Simulation summary

* β′-MgAg: r2SCAN ΔHf -0.22 eV per atom; vs lab value: formation enthalpy = -37.6 kJ/mol (B2)
* Y2ZnSe4 (Fd-3m): PET-OMAD-S (machine-learned potential) ΔHf -1.50 eV per atom
* TiNbCAs (R3m): r2SCAN (remark: doubtful: it includes the strain energy of another functional's geometry) ΔHf -0.78 eV per atom
* Ta4Co6AgCu (Cm): PET-OMat-S (machine-learned potential) ΔHf -0.01 eV per atom
* ordered W0.5Mo0.5SeTe (P-6m2): PBEsol+D3(BJ) (remark: doubtful: it includes the strain energy of another functional's geometry) ΔHf -0.36 eV per atom
* TiPtSe4 (P2/m): LDA ΔHf -0.69 eV per atom
* ordered PbSn2S0.5Se2.5 (Cm): r2SCAN ΔHf -0.50 eV per atom
* SnPbS2 (Imma): r2SCAN (remark: doubtful: it includes the strain energy of another functional's geometry) ΔHf -0.52 eV per atom
* ordered Sn0.5Si0.5O2 (P63mc): AM05 (remark: doubtful: it includes the strain energy of another functional's geometry) ΔHf -1.74 eV per atom
* Co2PtNi (Cmmm): MACE-MPA-0 (machine-learned potential) ΔHf -0.03 eV per atom
* ordered Hf0.75Zr0.25O2 (Amm2): LDA (remark: doubtful: it includes the strain energy of another functional's geometry) ΔHf -4.00 eV per atom
* Ta2CrMoP4 (P3m1): r2SCAN ΔHf -0.73 eV per atom